Calculated properties

* Zr4Co4AlGa (space group C2/m): PET-OMat-S (machine-learned potential) mean atomic volume 16.0 Å^3/atom